[RPBE] coherent interface of Al(111) with Ti-terminated TiN(111), matched at 1:1 surface cells, rotated by 0°, TiN strained by -5.6% and -5.6% (remark: not checked against measurements; an idealized interface; the partner is strained, as a thick film wouldn't be): Wcl inside Al (interfacial Al layer stays attached) = 1.64 J/m2